Simulation summary

## La4N2Te3 in Pnma, at 300 K
r2SCAN+rVV10 results
cubic force at classical thermal amplitudes (% of harmonic): 15
percentage contribution of four-phonon processes to the scattering of heat-carrying phonons: 4
tunnelling contribution as a percentage of thermal conductivity: 15